DFT results

Crystal & Symmetry & Case & Functional & Remark & Result \\
\hline
Mg3Rh3Bi & R-3m & As substituting for Bi, 1 in 4 & HISS & - & density of states within about 0.4 eV of the Fermi level 0.333 states/eV per atom \\
WNb5 & Cmmm, no. 65 & - & r2SCAN meta-GGA & - & density of states within about 0.4 eV of the Fermi level 1.169 states/eV per atom \\
WNb3Te8 & - & 2D form & DFT (PBEsol) & - & density of states within about 0.4 eV of the Fermi level 0.866 states/eV per atom \\
BiSr4P2 & I-42d, no. 122 & Si_Bi, 1/4 substitution & rev-vdW-DF2 & - & density of states within about 0.4 eV of the Fermi level 0.743 states/eV per atom \\
Mg3Ru2Ga3 & P-62m & neutral Ru vacancy, 24-atom cell & BLYP & - & density of states within about 0.4 eV of the Fermi level 0.448 states/eV per atom \\
FeIr3 & Pm-3m & Sb substituting for Fe, 1 in 8 & DFT-LDA & doubtful & density of states within about 0.4 eV of the Fermi level 1.201 states/eV per atom; spin polarisation near the Fermi level 12.26 %; net spin moment of the cell 10.84 μB; largest spin moment on one atom 2.290 μB \\
AlCuCr & P4/nmm, no. 129 & Cu_Al^{0}, 24-site supercell & DFT (PBEsol) & - & density of states within about 0.4 eV of the Fermi level 0.497 states/eV per atom; spin polarisation near the Fermi level 0.06 %; net spin moment of the cell 0.138 μB; largest spin moment on one atom 0.172 μB \\
GaCu2AuMg4 & C2/m, no. 12 & - & r2SCAN meta-GGA & - & density of states within about 0.4 eV of the Fermi level 0.275 states/eV per atom \\
SnZr4Se5Te5 & P3m1, no. 156 & - & r²SCAN+D3(BJ) & - & density of states within about 0.4 eV of the Fermi level 0.206 states/eV per atom \\
PdZrGe & P21/m, no. 11 & - & r²SCAN+SOC & - & density of states within about 0.4 eV of the Fermi level 0.325 states/eV per atom \\
Ge2MnSe4 & R-3m, no. 166 & Re_Mn, 1/4 substitution & DFT-LDA & - & density of states within about 0.4 eV of the Fermi level 0.392 states/eV per atom; spin polarisation near the Fermi level 15.54 %; net spin moment of the cell 10.84 μB; largest spin moment on one atom 3.772 μB \\
Pd4Sr2GeAs3 & P-4m2, no. 115 & V_Pd^{0} (site 3 of 3), 30-site supercell & r2SCAN meta-GGA & - & density of states within about 0.4 eV of the Fermi level 0.487 states/eV per atom \\
CoAuIn3 & P3m1 & - & HISS & - & density of states within about 0.4 eV of the Fermi level 0.251 states/eV per atom \\
Sr2Au4Ge3As & P-4m2 & neutral Ge vacancy (4-fold site), 30-atom cell & TM & - & density of states within about 0.4 eV of the Fermi level 0.402 states/eV per atom \\
Co3Fe3Mn & Fmm2, no. 42 & Cr_Mn, dopant: Cr, 14.3% & DFT (PBEsol) & doubtful & density of states within about 0.4 eV of the Fermi level 1.152 states/eV per atom; spin polarisation near the Fermi level -25.82 %; net spin moment of the cell 94.84 μB; largest spin moment on one atom 2.562 μB \\
face-centered cubic Ag & - & - & DFT (PBEsol) & doubtful & density of states within about 0.4 eV of the Fermi level 0.280 states/eV per atom \\
TaMoNiAl & F-43m & - & r2SCAN meta-GGA & doubtful: the average over energy may be far from the value at the Fermi level itself, and can even change the other way & density of states within about 0.4 eV of the Fermi level 0.566 states/eV per atom \\
CoW & P63/mmc, no. 194 & - & SOGGA & - & density of states within about 0.4 eV of the Fermi level 0.925 states/eV per atom \\
Ti2Ba3O6 & I4/mmm, no. 139 & - & HSE06 hybrid DFT & - & density of states within about 0.4 eV of the Fermi level 0.214 states/eV per atom \\
MoTaS2Se2 & Pmc21, no. 26 & - & rVV10 & - & density of states within about 0.4 eV of the Fermi level 0.532 states/eV per atom \\
Cu5PtCo2 & Cmmm, no. 65 & C_i^{0}, 32-site supercell & HSE06 hybrid DFT & doubtful: the cells may be in different spin or electronic states, so their differences needn't come from the stated change & density of states within about 0.4 eV of the Fermi level 0.218 states/eV per atom; spin polarisation near the Fermi level -5.33 %; net spin moment of the cell 14.99 μB; largest spin moment on one atom 2.063 μB \\
L21 InAu2Hf & - & Cd_In, 1/8 substitution & HSE06 hybrid DFT & - & density of states within about 0.4 eV of the Fermi level 0.225 states/eV per atom \\
Mo2W2NbS10 & Cm, no. 8 & - & r2SCAN meta-GGA & - & density of states within about 0.4 eV of the Fermi level 0.228 states/eV per atom \\
Nb3Mo3CoCu & R3 & Ru substituting for Cu, 1 in 4 & DFT (PBEsol) & - & density of states within about 0.4 eV of the Fermi level 1.076 states/eV per atom; spin polarisation near the Fermi level 1.35 %; net spin moment of the cell 3.917 μB; largest spin moment on one atom 0.713 μB \\
InAu3Sc4 & R-3m, no. 166 & - & OFR2 & - & density of states within about 0.4 eV of the Fermi level 0.771 states/eV per atom \\
Ta3Rh & Pm-3n & neutral Rh vacancy, 32-atom cell & MGGAC & - & density of states within about 0.4 eV of the Fermi level 0.720 states/eV per atom \\
Sn4AgAuCo2 & P2/m, no. 10 & - & SG4 & - & density of states within about 0.4 eV of the Fermi level 0.645 states/eV per atom \\
AlAu2Mn & P4/mmm, no. 123 & V_Mn^{0}, 32-site supercell & DFT (PBEsol) & not the ground state & density of states within about 0.4 eV of the Fermi level 0.535 states/eV per atom; spin polarisation near the Fermi level -36.39 %; net spin moment of the cell 26.02 μB; largest spin moment on one atom 3.834 μB \\
Sc4AlN3 & P63/mmc & Ga substituting for Al, 25% Ga & HSE06 hybrid DFT & - & density of states within about 0.4 eV of the Fermi level 0.179 states/eV per atom \\
Au2Cu4Sn5Bi & P3m1 & neutral Au vacancy (site 1 of 2), 36-atom cell & HSE06 hybrid DFT & - & density of states within about 0.4 eV of the Fermi level 0.306 states/eV per atom \\
Zn12Y & C2/m, no. 12 & - & DFT (PBEsol) & - & density of states within about 0.4 eV of the Fermi level 0.216 states/eV per atom \\
Al2Zn2Ca & P4/nmm, no. 129 & Sn_Zn (5-fold site), dopant: Sn, 12.5% & rMS-RPBEl & - & density of states within about 0.4 eV of the Fermi level 0.294 states/eV per atom \\